When a (10-10) slab of sodium azide in R-3m, rhombohedral (6.3 Å thick film) is calculated with rMS-RPBEl, the electron affinity is 2.1 eV.